Simulation summary

Within LAK on r2SCAN geometries, a Ga atom (bonded to 4 O; 2.38 Å from the defect) at interstitial H (charge +1; as a hydroxyl; nearest metals Ga at 2.4 Å, Ga at 2.5 Å, Zn at 2.7 Å, Ga at 3.0 Å and Ga at 3.1 Å) in amorphous InGaZnO4 (remark: such values missed their lab check; a learned potential made the glass; the sign means little, as η is near 1) is found to have a ⁷¹Ga QCC (C_Q) of 16.7 MHz.